Simulation summary

According to HSE06 (partly with r2SCAN force constants) + T-matrix and Boltzmann transport, O<sub>i</sub> in wurtzite aluminium nitride (neutral, 1e20 defects/cm³) (remark: the same calculation in r2SCAN missed its lab check) has a lattice thermal conductivity perpendicular to the c axis at 300 K of 195 W/m·K and a lattice thermal conductivity along the c axis at 300 K of 175 W/m·K.